First-principles data

When triclinic SbBO3 in P-1 is calculated with r²SCAN+rVV10, the electrons per atom (filled shells, Sb 5s) is 1.6, the band centre from the valence band top (filled shells, Sb 5s) is -6.54 eV, the electrons per atom (filled shells, Sb 5p) is 1.5, the band centre from the valence band top (filled shells, Sb 5p) is -4.45 eV, the electrons per atom (filled shells, B 2p) is 1.0 and the band centre from the valence band top (filled shells, B 2p) is -5.65 eV.